Simulation summary

With a calculation of effective masses (r2SCAN on HSE06's structure, without spin-orbit coupling), we obtain for cubic RhPS (space group No. 198) a r2SCAN-calculated average mh* of 0.45 m₀, an electron density-of-states effective mass of 8.79 m₀, a minimum directional electron effective mass of 1.51 m₀, a m*e along the heaviest axis of 1.51 m₀, a CB to CB+1 separation ΔE at the CBM k-point of 0.52 eV and a m*_DOS,h of 2.46 m₀.

With a calculation of effective masses (r2SCAN on HSE06's structure, without spin-orbit coupling), we obtain for trigonal Mg2Al2Se5 (space group No. 164) a r2SCAN-calculated average mh* of 1.84 m₀, an electron density-of-states effective mass of 0.25 m₀, a minimum directional electron effective mass of 0.19 m₀, a m*e along the heaviest axis of 0.48 m₀, a CB to CB+1 separation ΔE at the CBM k-point of 0.37 eV and a m*_DOS,h of 4.21 m₀.

With a calculation of effective masses (r2SCAN on HSE06's structure, without spin-orbit coupling), we obtain for rhombohedral TlSbO3 (space group No. 148) a r2SCAN-calculated average mh* of 1.04 m₀, an electron density-of-states effective mass of 0.50 m₀, a minimum directional electron effective mass of 0.47 m₀, a m*e along the heaviest axis of 0.64 m₀, a CB to CB+1 separation ΔE at the CBM k-point of 2.70 eV and a m*_DOS,h of 1.64 m₀.

Calculations on delafossite CuScO2 (space group R-3m) with a calculation of effective masses (r2SCAN on HSE06's structure, without spin-orbit coupling) yield a r2SCAN-calculated average mh* of 2.27 m₀, an electron density-of-states effective mass of 1.96 m₀, a minimum directional electron effective mass of 0.72 m₀, a m*e along the heaviest axis of 0.84 m₀, a CB to CB+1 separation ΔE at the CBM k-point of 1.50 eV and a m*_DOS,h of 13.38 m₀.